First-principles data

Compound, Case, Theory, Remark, Result
a regular O atom near the interface of amorphous Al2O3 on ZnO(11-20), "3.1 Å into the amorphous Al2O3 from interface 1, total charge +1, reaction: O-H → H on another O, sought towards the channel's middle", HISS, one path at one site in one model; not checked against measurements, forward activation energy 1.48 eV; reverse barrier 0.86 eV; reaction energy (negative = exothermic) 0.61 eV
an O vacancy near the interface of amorphous HfO2 on amorphous InGaZn4O7, "0.6 Å into the amorphous InGaZn4O7 from interface 1, total charge +1, reaction: H in the O vacancy → the vacancy + H on a nearby anion", DFT (r2SCAN), one path at one site in one model; not checked against measurements, forward activation energy 0.93 eV; reverse barrier 0.08 eV; reaction energy (negative = exothermic) 0.85 eV
O vacancy near the interface of the (001) face of monoclinic HfO2 on amorphous SiO2, "2.2 Å into the amorphous SiO2 from interface 1, total charge 0, reaction: among the atoms of Si-Si + HF, a step that breaks Hf-F, O-Si, Si-F, Si-O and Si-H and forms Si-H and Si-F", DFT (r2SCAN), one path at one site in one model; a more direct path may be much lower; not checked against measurements, forward activation energy 2.20 eV; reverse barrier 0.41 eV
SiO2/Si(110) interface, "Si dangling bond (backed by three Si, a centre of the Pb family) near the interface, 0.7 Å into the Si from interface 2, total charge 0, reaction: Si• + HF → Si-F + H", HISS, "one path at one site in one model; the released atom ends up bonded, not free; an end point may not be fully relaxed; more than one step, with one saddle converged; the path dips below its start; not checked against measurements", forward activation energy 0.89 eV
an O vacancy near the interface of amorphous SiO2 on amorphous InGaZnO4 (model 2), "6.6 Å into the amorphous InGaZnO4 from interface 1, total charge 0, reaction: the O vacancy + H2 → 2 H on its cations", r2SCAN+rVV10, one path at one site in one model; not checked against measurements, forward activation energy 1.14 eV; reverse barrier 1.80 eV; reaction energy (negative = exothermic) -0.66 eV
vacant O site near the junction of Si4O5N2 with the (001) surface of Si, "1.9 Å into the amorphous Si4O5N2 from interface 1, total charge +1, reaction: Si-H-Si → Si-Si + H on a nearby anion", hybrid DFT (HSE06), one path at one site in one model; not checked against measurements, forward activation energy 1.89 eV; reverse barrier 2.46 eV; reaction energy (negative = exothermic) -0.57 eV
carbon dangling bond back-bonded to three silicon atoms near the interface of Al2O3 with the (0001) face of 4H-SiC, "0.9 Å into the 4H-SiC from interface 2, the C face, (000-1), of 4H-SiC against Al2O3, total charge 0, reaction: C• + H2 → C-H + H", hybrid DFT (HSE06), "one path at one site in one model; the released atom ends up bonded, not free; this method missed its lab check", forward activation energy 0.03 eV
"Si dangling bond with one back bond each to Ge, O and Si near the SiO2/Si0.5Ge0.5(001) interface (Si0.5Ge0.5 strained to Si)", "0.7 Å into the Si0.5Ge0.5 from interface 2, total charge +1, reaction: among the atoms of Si-H + H in a bond of the channel, a step that breaks Si-H and Si-H and forms Si-Si and H-H", DFT (r2SCAN), one path at one site in one model; a more direct path may be much lower; the same calculation in HSE06 missed its lab check, forward activation energy 0.92 eV; reverse barrier 0.50 eV
O vacancy near the interface of SiO2 on relaxed Si0.25Ge0.75(001), "0.1 Å into the Si0.25Ge0.75 from interface 1, total charge 0, reaction: Si-Si + H2O → Si-OH + H-Si", RPBE, one path at one site in one model; not checked against measurements, forward activation energy 1.96 eV; reverse barrier 1.52 eV; reaction energy (negative = exothermic) 0.44 eV
regular O atom near the a-HfO2/a-InGa3Zn2O8 interface, "0.1 Å into the amorphous HfO2 from interface 2, total charge +1, reaction: O-H → H on another O, sought towards the channel's middle", HISS, one path at one site in one model; not checked against measurements, forward activation energy 0.13 eV; reverse barrier 0.61 eV; reaction energy (negative = exothermic) -0.48 eV
Si2=N• dangling bond near the Si3N4/polar Al0.25Ga0.75N interfaces, "2.7 Å into the amorphous Si3N4 from interface 1, the metal face, (0001), of Al0.25Ga0.75N against Si3N4, total charge 0, reaction: N• + H2 → N-H + H", HISS, "one path at one site in one model; the dangling bond's spin starts on another atom; the released atom ends up bonded, not free; more than one step, with one saddle converged; not checked against measurements", forward activation energy 0.27 eV; reverse barrier 2.04 eV
•Ga≡N3 defect near the interface of SiO2 on polar-face GaN, "0.7 Å into the GaN from interface 1, the Ga face, (0001), of GaN against SiO2, total charge 0, reaction: Ga• + H2O → Ga-OH + H", DFT (r2SCAN), "one path at one site in one model; the released atom ends up bonded, not free; more than one step, with one saddle converged; not checked against measurements", forward activation energy 1.69 eV